Simulation summary

| Formula | System | Theory | Remark | Result |
|---|---|---|---|---|
| Ge(100)-(2×1), with one SH and one H on each dimer, and every SH on the same side of the row | those unreacted S-H bonds that were held in place (2 per cell) around the step S-H* + MoO2Cl2 → S-MoO2Cl* + HCl, 1.3 nm² cell | finite-field PBEsol | not checked against measurements; each bond is taken as a local mode | total integrated IR intensity of their stretching bands before the step (out-of-plane polarization) 0.0 km/mol |
| hydroxylated hexagonal La2O3(0001), with 10.0 OH per nm² | those unreacted O-H bonds that were held in place (10 per cell) around the step O-H* + SiMe3(NMe2) → O-SiMe3* + HNMe2, 1.2 nm² cell | finite-field PBEsol | not checked against measurements; one of several forms of this termination; the product may have lower forms; each bond is taken as a local mode | total IR intensity of their stretching modes after the reaction step (electric field normal to the surface) 55 km/mol |
| 4H-SiC(0001), with one H on each top Si atom | those unreacted Si-H bonds that were held in place (7 per cell) around the step Si-H* + HfCl4 → Si-HfCl3* + HCl, 1.0 nm² cell | finite-field PBEsol | not checked against measurements; each bond is taken as a local mode | total integrated IR intensity of their stretching bands before the step (out-of-plane polarization) 87 km/mol |
| amorphous SiO2 with 4.1 OH per nm² | those unreacted O-H bonds that were held in place (2 per cell) around the step O-H* + (O)2MoCl3* → (O)3MoCl2* + HCl (earlier: MoCl5 binds at O-H and loses Cl as HCl, then the grafted group loses Cl as HCl to another O-H), 1.5 nm² cell | finite-field PBEsol | not checked against measurements; one small patch, and a learned potential made the glass; each bond is taken as a local mode | total integrated IR intensity of their stretching bands before the step (out-of-plane polarization) 69 km/mol |